Simulation summary

Formula	Symmetry	Case	Method	Remark	Result
Pmc2₁ MgZnO$_{2}$ with an Nb-for-Zn substitution level of 3.12% (6.6×10²⁰ cm⁻³)	-	chemically ordered alloy, periodic neutral impurities, r2SCAN lattice of the undoped host, spin-orbit coupling neglected	LAK on r²SCAN geometries	not checked against measurements; one dopant per cell can't show mixed charge states	number of conduction electrons per impurity atom 1
aluminum antimonide (AlSb)	-	tungsten on the aluminum site (WAl), defect charge +1, spin moment 2 μ$_{B}$, concentration 1·10²⁰ cm⁻³, neglecting scattering by free electrons and holes	r²SCAN + T-matrix and Boltzmann transport	this method missed its lab check on dopants that give free carriers; the defect's scattering is probably a little low; leaves out scattering by the defect's spin or reorientation	LTC at room temperature with the defect modelled solely by changes in interatomic force constants 39.2 W/m-K
Hf$_{0.5}$Zr$_{0.5}$O$_{2}$:Ti (Pca2₁, Ti on 12.5% of cation sites)	-	(111)-oriented film, ε = +2% (biaxial), one Hf$_{14}$Zr$_{14}$Ti$_{4}$O$_{64}$ special quasirandom structure, monodomain, x1 along the long cell axis, x3 along P referenced to fluorite	r²SCAN+rVV10	not checked against measurements	piezoelectric stress coefficient e$_{33}$ -3.68 C m⁻²; piezoelectric stress coefficient e$_{31}$ -6.40 C m⁻²; piezoelectric stress coefficient e$_{32}$ -4.29 C m⁻²; piezoelectric stress coefficient e$_{15}$ -0.98 C m⁻²; piezoelectric stress coefficient e$_{24}$ 0.59 C m⁻²
amorphous In$_{2}$O$_{3}$	-	O atom (bonded to 4 In; 2.76 Å from the defect) at an O vacancy (charge +2; the missing O was bonded to 4 In; nearest metals In at 2.4 Å, In at 2.4 Å, In at 2.4 Å, In at 2.5 Å and In at 3.1 Å)	DFT-r2SCAN	such values missed their lab check; a learned potential made the glass	¹⁷O quadrupolar coupling constant C_Q 3.93 MHz; electric-field-gradient (EFG) asymmetry η 0.26
HCOOH/Ir(111) precovered with hfac at a density of 1.9 nm⁻²	-	1.61 nm² cell, hfac: hexafluoroacetylacetonate	RPBE//rev-vdW-DF2	the same calculation in rev-vdW-DF2 missed its lab check on clean surfaces	adsorption energy (negative values indicate binding) 0.12 eV
rocksalt-structured AlN with 25% of its cation sites taken by Be and 25% by Sn	-	zero stress, one Al$_{24}$Be$_{12}$Sn$_{12}$N$_{48}$ special quasirandom structure (SQS)	HSE06 on r²SCAN+rVV10 geometries	this method missed its lab check	computed electronic band gap (counting any defect levels) 3.58 eV
aluminum nitride (AlN)	-	magnesium–hydrogen complex ($\mathrm{Mg_{Al}}$–$\mathrm{H_{i}}$), charge -1, spin 1/2, about Cs symmetry, nucleus: Al with 4 N at 1.87 to 1.92 Å and 1 H at 1.97 Å, 1.97 Å from the atom with the most spin, mean of 2 alike	PBEsol on HSE06 geometries	this charge is never the stable one; the isotropic part lacks core polarization	²⁷Al isotropic hyperfine coupling constant -2.34 MHz; ²⁷Al anisotropic hyperfine constant b (A∥ = a + 2b) 1.62 MHz
clean (111) surface of copper	-	C atom (in C6H14N; bonded to H, N and 2 C; one of 2 alike) of the adsorbed product of the step SiH3(NiPr2) → SiH3* + NiPr2*, at a coverage of 1.14/nm²	r²SCAN+rVV10	the product may have lower forms	C–H bond length 1.12 Å; C–N bond length 1.49 Å; bond distance R(C–C) 1.53 Å; height z (z = 0 at the top heavy atom of the adsorbate-free surface) 2.6 Å
a-Ta$_{2}$O$_{5}$ with 4.7 surface OH sites per nm²	-	etch step HF(g) → F (on 1 Ta) + H (on 1 OH) (HF splitting its H-F bond, starting over Ta and O), 1.27 nm² surface cell	HSE06-D3(BJ)//r²SCAN+rVV10	one patch of a glass that a learned potential made; the surface is metastable, as it has a lower form	computed electronic band gap of the thin slab prior to the step, with surface states included 4.80 eV; position of the slab's highest filled level prior to reaction, with the vacuum level set to zero -7.42 eV; pre-reaction lowest unoccupied energy level of the slab with respect to vacuum -2.62 eV; computed band gap of the thin slab at the transition state, including surface states 4.80 eV; computed band gap of the thin slab with adsorbed products, including surface states 4.80 eV
β-Ga2O3	C2/m	Fe on Ga's site next to Zn on Ga's site, charge 0, spin 2, on the Ga site with 4 O at a mean 1.84 Å and the Ga site with 6 O at a mean 2.00 Å, about C1 symmetry	r²SCAN on HSE06 geometries	-	total spin population on the Fe atoms 3.40 electrons; total spin population on the Ga atoms 0.04 electrons; total spin population on the O atoms 0.56 electrons; total spin population on the Zn atoms 0.01 electrons
N diffusion along the coincidence interface of Ru(0001) with Si-terminated 3C-SiC(111)	-	4:3 lattice match, 30° rotation, strains of 1.4% and 1.4% in SiC	RPBE	the same calculation in r2SCAN missed its lab check; an idealized interface	segregation energy relative to the most stable site in bulk Ru (negative = favourable) -1.79 eV
reaction Cu(P(CH3)3)(acac)* → Cu(CH3C(O)CHC(CH2)O)(P(CH3)3)* + H* on Al-terminated θ-CuAl2(001) precovered with 5.5 C2H5 per nm²	-	1.83 nm² cell, acac: acetylacetonate	RPBE//rev-vdW-DF2	the surface itself rearranges; the layer rearranges into a higher form than its reference, and a lower one may exist; it binds differently on the clean surface	transition-state energy relative to that on the clean surface, both referenced to the gas phase 4.69 eV